At the HSE12s level, CaFeCoP2 (I-4m2) shows a density of states N(E) averaged over approximately E_F ± 0.2 eV of 0.222 states/eV per atom.
According to WC, tetragonal Zn5AuCu2 (I4/mmm, No. 139) (keeping the Pd5AuCu2 lattice) has a density of states N(E) averaged over approximately E_F ± 0.2 eV of 0.250 states/eV per atom.
According to vdW-DF-cx, Heusler NbRu2Ga (Fm-3m) (on the lattice of NbRu2Al) has a density of states N(E) averaged over approximately E_F ± 0.2 eV of 0.073 states/eV per atom.
According to HSE06 hybrid DFT, SrAuZn2Ga (Imm2) has a density of states N(E) averaged over approximately E_F ± 0.2 eV of 0.425 states/eV per atom.
According to r²SCAN-L, MoAg (Amm2) has a density of states N(E) averaged over approximately E_F ± 0.2 eV of 0.641 states/eV per atom.
According to HSE06 hybrid DFT, orthorhombic Ti5Ge (Cmmm, No. 65) (keeping the Ti5Sn lattice) has a density of states N(E) averaged over approximately E_F ± 0.2 eV of 0.640 states/eV per atom.
At the vdW-DF2 level, cubic PtCoZnGa (F-43m, No. 216) (remark: not the ground state) shows a density of states N(E) averaged over approximately E_F ± 0.2 eV of 0.451 states/eV per atom, a ⟨v_F⟩ of 5.479 10⁵ m/s, a DOS spin polarization near E_F of 19.54 % and a maximum spin magnetic moment on a single atom of 0.700 μ_B.
According to HSE06 hybrid DFT, tetragonal MgVGe (P4/nmm, No. 129) has a density of states N(E) averaged over approximately E_F ± 0.2 eV of 0.437 states/eV per atom, a polycrystalline shear modulus in the Voigt-Reuss-Hill approximation of 59.37 GPa, a polycrystalline Young's modulus (Hill) of 148.6 GPa, a C11 of 159.5 GPa, a C12 of 93.73 GPa and a C13 of 44.81 GPa.